First-principles data

Within PBEsol+D3(BJ), tetragonal GaAuBe2Se4 in I-42m is found to have a mean electron effective mass of 0.14 m_e.
Within PBEsol, GePb2Te3 in P-3m1 (at 4 GPa) is found to have a volume of 28.6 Å³/atom.
monoclinic W2SrO6 in C2/m (under biaxial strain of -1.5% in the (001) plane) was studied in HISS+SOC (remark: without LO-TO splitting), where its highest zone-center phonon frequency equals 830 cm-1.
monoclinic SnPb2Ba3S6 in C2 was studied in ωB97X, where its theoretical band gap equals 6.63 eV.
tetragonal Ga5HfY2 in I4mm was studied in PBEsol, where its volume equals 19.3 Å³/atom.
Within r2SCAN+rVV10, rhombohedral Sn3Pb5Se8 in R-3m (remark: doubtful: the gap is so narrow that the bands may be crossed or inverted) is found to have a theoretical band gap of 0.07 eV.
MoZn3 in Pmm2 was studied in PET-OMAD-S (machine-learned potential), where its shear modulus (Hill average) equals 48.08 GPa, its Young's modulus (Hill average) equals 129.1 GPa, its Poisson's ratio (Hill average) equals 0.342, its longitudinal speed of sound in a polycrystal equals 4.854 km/s, its transverse speed of sound in a polycrystal equals 2.377 km/s and its elastic Debye temperature equals 327.9 K.
tetragonal ZrScN2 in P4/mmm (uniaxial strain ε = -1.5% along [110]) was studied in HSE06, where its theoretical band gap equals 0.00 eV.
MgMoN2 in P63/mmc (+4.5% shear strain between [0001] and [11-20]) was studied in r²SCAN, where its energy relative to the unstrained cell equals 11.03 meV/atom and its shear stress equals 8.122 GPa.
tetragonal Ti4Y4SiGe3 in I4mm was studied in PBEsol, where its formation energy equals -0.75 eV/atom.
Within r²SCAN, HfTi5N6 in P-6m2 is found to have a formation energy of -1.81 eV/atom.
Within r²SCAN, rhombohedral CrMo2TaO6 in R3 (remark: doubtful) is found to have a formation energy of -2.05 eV/atom.
Within r²SCAN, Cu in R-3m is found to have a resistivity times mean free path, ρλ (in the basal plane) of 6.769 10⁻¹⁶ Ω m² and a resistivity times mean free path, ρλ (along c) of 7.031 10⁻¹⁶ Ω m².
Within SevenNet-0+D3(BJ) (machine-learned potential), Sr4SbAs3H4 in Cm (remark: doubtful: it relaxed to a cell whose proportions differ from the given one's by over 8%) is found to have a volume of 22.7 Å³/atom.
rhombohedral CsBrF6 in R-3m (under biaxial strain of +0.75% in the (11-20) plane) was studied in HSE06, where its theoretical band gap equals 5.29 eV.
Within PET-OMAD-S (machine-learned potential), monoclinic Zn2CdSeTe2 in P2 (uniaxial strain ε = -1.2% along [010]) (remark: without LO-TO splitting) is found to have a highest zone-center phonon frequency of 208 cm-1.
Within LDA, monoclinic Al2In2SSe3 in Cm (remark: doubtful: it includes the strain energy of another functional's geometry) is found to have a formation energy of -0.64 eV/atom.
NiAs-type SnAu was studied in BLYP (remark: without LO-TO splitting), where its highest zone-center phonon frequency equals 118 cm-1.
Ge4O2SBr2 in C2/m was studied in r²SCAN, where its formation energy equals -0.74 eV/atom.
tetragonal ZnPd2V in P4/mmm was studied in PBEsol (remark: without LO-TO splitting), where its highest zone-center phonon frequency equals 275 cm-1.
hexagonal SrTe in P6_3/mmc (uniaxial strain ε = -1.2% along [11-20]) was studied in PBEsol, where its volume equals 36.4 Å³/atom.
Ta2AlC MAX phase in P63/mmc was studied in PET-OMat-S (machine-learned potential) (remark: without LO-TO splitting), where its highest zone-center phonon frequency equals 657 cm-1.
Within HSE03, hexagonal InScSe2 in P6_3/mmc is found to have a theoretical band gap of 0.44 eV.
tetragonal Ti2YN3 in I4/mmm was studied in r²SCAN, where its lowest optical phonon at the zone centre (negative if imaginary) equals 185.4 cm⁻¹.
tetragonal Cd2SiS4 in I-42m (uniaxial strain ε = +3% along [100]) was studied in PBEsol, where its energy relative to the unstrained cell equals 1.996 meV/atom and its uniaxial stress, positive in tension equals 0.916 GPa.
hexagonal Ga2BaO4 in P6_322 (at the lattice parameters of BaAl2O4) was studied in HSE06+BSE, where its refractive index at 589 nm with excitons equals 1.873.
Y2Ru2Zn in Immm was studied in r²SCAN, where its density equals 7.448 g/cm³, its mean distance to the nearest neighbour equals 2.677 Å, its lattice constant a equals 4.304 Å, its lattice constant b equals 5.523 Å, its lattice constant c equals 8.354 Å and its mean distance from the Y site to its 15 nearest neighbours equals 3.243 Å.
cubic SnIn7Au4 in P-43m was studied in r²SCAN (remark: doubtful), where its density of states within about 0.4 eV of the Fermi level equals 0.311 states/eV per atom.
Within PBEsol+SOC, orthorhombic Pd3V in Fmmm is found to have a density of states within about 0.4 eV of the Fermi level of 0.935 states/eV per atom, a largest spin moment on one atom of 0.493 μB and a largest orbital moment on one atom, in size of 0.009 μB.
Within PET-OMat-S (machine-learned potential), Cd3HgS2Se2 in R3m is found to have a volume of 28.2 Å³/atom.
Within HSE06+D3(BJ), rhombohedral GaIn3Se2S2 in R3m is found to have an elastic constant C13 of 14.90 GPa, an elastic constant C33 of 45.30 GPa, an elastic constant C44 of 13.59 GPa and a Poisson's ratio (Hill average) of 0.255.
Within r²SCAN, orthorhombic PdMo in Pmma is found to have a lowest optical phonon at the zone centre (negative if imaginary) of 92.39 cm⁻¹.